B-tantalum pentoxide, Ta-site Zn (ZnTa), 1-in-12 replacement; DFT (PBEsol) (remark: doubtful: two programs disagree under PBEsol); total magnetization of the cell: 2.997 μ_B
ilmenite-type nickel titanate, Ti-site La (LaTi), 1-in-8 replacement; WC (remark: not the ground state); total magnetization of the cell: 15 μ_B; largest single-site spin moment (m_max): 1.498 μ_B